Computed values

compound; space group; functional; formation energy from the elements [eV atom⁻¹]
Ta8NiPt3; P422; PET-OMat-S (machine-learned potential); -0.4
VPd5; Cmmm; PET-OMat-S (machine-learned potential); -0.2